Calculated properties

Calculations on the tetragonal silver indium sulfide(110) surface (4.2 Å thick film) with HSE06@PBE yield an E_vac − E_CBM of 3.80 eV. Calculations on orthorhombic Al2Ga3P4As in No. 44 with SevenNet-l3i5 (machine-learned potential) yield a wavenumber of the lowest-lying optical phonon at the Brillouin zone centre (negative if imaginary) of 78.53 cm-1.